Computed values

DFT-LDA predicts that CdBi2S4 (R-3m) has a lowest zone-center optical phonon frequency (negative if imaginary) of 42.69 cm⁻¹.

MACE-MPA-0+D3(BJ) (machine-learned potential) predicts that YBO₂Se (#36) has a lowest zone-center optical phonon frequency (negative if imaginary) of 81.54 cm⁻¹.

WC predicts that Hf2AlO (P63/mmc) has a lowest zone-center optical phonon frequency (negative if imaginary) of 59.65 cm⁻¹.

BLYP+D3(BJ) gives Zn₃SSeTe (#44) a lowest zone-center optical phonon frequency (negative if imaginary) of 41.20 cm⁻¹.